{"formula": "GeSiO4", "sg": "P1, triclinic", "xc": "DFT (PBEsol)", "total energy with respect to the Cm configuration with 75% unlike-atom pairs [meV per atom]": 1.922}